r²SCAN+rVV10 gives an interstitial Ru atom in α-bismuth telluride a closest ruthenium–tellurium distance, charge state +3 of 2.73 angstrom, a closest ruthenium–tellurium distance, charge state +2 of 2.73 angstrom, a closest ruthenium–tellurium distance, charge state +1 of 2.74 angstrom, a closest ruthenium–tellurium distance, charge state 0 of 2.79 angstrom and a closest ruthenium–tellurium distance, charge state -2 of 2.65 angstrom.